Calculated properties

Ni2SiO4 spinel, -1.2% (111) biaxial strain / AM05 / magnetic moment 0.57 μB per atom
Cd3ZnCrO6 (Cc) / PBE+U / magnetic moment 0.18 μB per atom